When simple cubic Si (+2% biaxial strain in (111), no Poisson relaxation) is calculated with PW91, the density of states within about 0.2 eV of the Fermi energy is 0.449 states/eV per atom and the mean Fermi velocity ⟨vF⟩ is 12.78 10⁵ m/s.
When ZrFe2Si2 (space group #139) ((001) in-plane biaxial strain of +2.4%) is calculated with DFT-PBE, the density of states within about 0.2 eV of the Fermi energy is 0.574 states/eV per atom, the energy relative to the unstrained structure is 12.68 meV atom⁻¹ and the mean in-plane stress (negative in compression) is 6.380 GPa.
When PtRhW6 (space group #123) is calculated with DFT-r2SCAN, the density of states within about 0.2 eV of the Fermi energy is 0.815 states/eV per atom.
We ran DFT-PBE on VTi3Si2Ge2 (space group #47) and found that its density of states within about 0.2 eV of the Fermi energy is 0.678 states/eV per atom.
When Co3Cu (space group #166) is calculated with LDA (VWN) (remark: doubtful), the density of states within about 0.2 eV of the Fermi energy is 1.061 states/eV per atom and the mean Fermi velocity ⟨vF⟩ is 2.905 10⁵ m/s.
When Hg2SSe (space group #166) is calculated with rev-vdW-DF2, the density of states within about 0.2 eV of the Fermi energy is 0.516 states/eV per atom and the mean Fermi velocity ⟨vF⟩ is 5.033 10⁵ m/s.
We ran DFT-PBEsol on MoW (space group #10) ((001) in-plane biaxial strain of +2%) and found that its density of states within about 0.2 eV of the Fermi energy is 0.542 states/eV per atom, its energy relative to the unstrained structure is 19.17 meV atom⁻¹ and its mean in-plane stress (negative in compression) is 9.572 GPa.
We ran DFT (LDA) on FeNi (space group #166) and found that its density of states within about 0.2 eV of the Fermi energy is 1.031 states/eV per atom, its spin polarization near the Fermi level is -41.35 % and its largest atomic spin magnetic moment is 2.373 Bohr magnetons. Experiment gives Fe0.5Ni0.5 (alloy, Fm-3m) an ordered moment of 2.6 μB (for Fe, neutron diffraction and magnetometry).
We ran DFT-PBEsol on HfCo2Si2 (space group #139) ((001) in-plane biaxial strain of +2.4%) and found that its density of states within about 0.2 eV of the Fermi energy is 0.631 states/eV per atom and its mean in-plane stress (negative in compression) is 7.087 GPa.
When GeSiCSn (space group Pmm2) is calculated with rev-vdW-DF2, the density of states within about 0.2 eV of the Fermi energy is 0.307 states/eV per atom and the mean Fermi velocity ⟨vF⟩ is 7.780 10⁵ m/s.
We ran DFT-PBE on Zn2CaSb2 (space group #164) ((0001) in-plane biaxial strain of +3%) and found that its density of states within about 0.2 eV of the Fermi energy is 0.065 states/eV per atom, its energy relative to the unstrained structure is 14.00 meV atom⁻¹ and its mean in-plane stress (negative in compression) is 2.467 GPa.
When CuLiSb (space group #186) is calculated with DFT-PBE (remark: doubtful), the density of states within about 0.2 eV of the Fermi energy is 0.340 states/eV per atom.
When δ2-MoN (+0.5% strain applied along the [0001] axis) is calculated with DFT-PBEsol, the density of states within about 0.2 eV of the Fermi energy is 0.799 states/eV per atom, the mean Fermi velocity ⟨vF⟩ is 3.655 10⁵ m/s, the energy relative to the unstrained structure is 0.283 meV atom⁻¹ and the uniaxial stress (+ tensile, − compressive) is 2.143 GPa.
We ran DFT-r2SCAN on AlTi (space group #187) ((11-20) in-plane biaxial strain of +1.6%) and found that its density of states within about 0.2 eV of the Fermi energy is 1.096 states/eV per atom, its mean Fermi velocity ⟨vF⟩ is 3.196 10⁵ m/s, its energy relative to the unstrained structure is 3.752 meV atom⁻¹ and its mean in-plane stress (negative in compression) is 2.594 GPa.
When Pt2Fe5Ru (space group #65) is calculated with DFT-PBEsol, the density of states within about 0.2 eV of the Fermi energy is 1.394 states/eV per atom, the spin polarization near the Fermi level is -1.21 % and the largest atomic spin magnetic moment is 2.651 Bohr magnetons.
When Ge3Sn (space group #115) is calculated with r2SCAN+SOC (remark: doubtful), the density of states within about 0.2 eV of the Fermi energy is 0.030 states/eV per atom.